Calculated properties

crystal; space group; case; functional; remark; result
diamond-cubic Ge; Fd3̄m; O–S complex (Oᵢ–S_Ge), at the measured lattice, charge +1, spin 1/2, about C1 symmetry, nucleus: S with 3 Ge at 2.34 to 2.47 Å, part of the defect, 2.88 Å from the atom with the most spin; HSE06; -; "e²Qq/h of ³³S 15.5 MHz; nuclear quadrupole coupling asymmetry η 0.40; Voronoi spin population of the atom 0.083 electrons; PAW-sphere s spin population of the atom 0.029 electrons; atomic p spin population ρ_p (PAW sphere) 0.026 electrons; d-projected spin magnetization within the atom's PAW sphere 0.003 electrons"
Mg,W-codoped polar orthorhombic ZrO₂ (Pca2₁) with 6.25% Mg and 6.25% W on the cation sites; -; zero stress, single Zr₂₈Mg₂W₂O₆₄ SQS, homogeneous polarization switching via Pbcm, O ions crossing the cation planes; PBEsol; "the same calculation in r2SCAN+rVV10 missed its lab check; real films switch at far lower fields"; "intrinsic switching field from the maximum slope of the energy path, forward 14.4 MV/cm; intrinsic coercive field for backward switching, from the steepest slope of the energy path 13.6 MV/cm"
indium gallium oxide (amorphous, 1 In per 1 Ga); -; "O atom (bonded to 2 In and 1 Ga; 2.97 Å from the defect) at an O vacancy with one H 2.4 Å away (charge -1; as H on metal; the missing O was bonded to 1 In and 2 Ga; the metals nearest to the vacant site are Ga at 1.3 Å, In at 1.9 Å, Ga at 2.2 Å, Ga at 3.6 Å and In at 3.6 Å)"; r2SCAN; "not checked against measurements; a learned potential made the glass; metals trap two of the electrons, and in HSE06 such forms are almost never as stable as charge +1; without the cell's charged background, about 0.2 eV higher per unit of positive charge; with the core hole its sign may differ"; "initial-state ΔBE(O 1s) vs. the O mean in the defect-free film -0.44 eV; defect-induced initial-state shift in the O 1s binding energy of the same atom 0.04 eV"
4H-SiC; P6₃mc; defect pair of H at an interstitial site and a vanadium-for-Si substitution, 4H polytype, charge 0, spin 1, on the quasi-cubic site of Si, about Cs symmetry, nucleus: Si with 4 C at 1.84 to 1.90 Å, 3.15 Å from the atom with the most spin, mean of 2 alike; HSE06; the isotropic part lacks core polarization; "eigenvalue of A(²⁹Si) closest to zero -6.27 MHz; intermediate-magnitude principal value of the ²⁹Si hyperfine tensor -6.72 MHz; largest-magnitude principal value of the ²⁹Si hyperfine tensor -8.23 MHz"